First-principles data

When Sr₂HfTiO₆ (#87) is calculated with DFT (PBE) (remark: without LO-TO splitting), the maximum zone-center phonon frequency (no LO-TO splitting) is 796 cm-1.